formula; symmetry; functional; result
BaIr2O6; P63/mcm; r2SCAN; bulk modulus 97 GPa
TiGeSiO6; P321; HSE06; calculated band gap 4.19 eV
Ca3SnSe4; P2/c; HSE06; calculated band gap 2.63 eV
Cs6BSb3; P21/m; r2SCAN+rVV10; "shear modulus 11 GPa; Young's modulus (Y) 26 GPa"
antiperovskite La3InO (110) surface; Pm-3m; r2SCAN+rVV10; WF 2.79 eV
Sc3Zr7C9; P1; r2SCAN; "crystallographic density D_x 5.59 g/cm³; ΔE vs. competing phases 34 meV/atom; cohesive energy 7.21 eV atom⁻¹; electronic density of states at the Fermi level N(E_F) 0.10 per eV per atom"
Y16PtSi11; P-4; r2SCAN; "shear modulus 41 GPa; Young's modulus (Y) 103 GPa"
BiZn6IO8F8; P2/m; r2SCAN+rVV10; net spin moment 0.00 Bohr magnetons per atom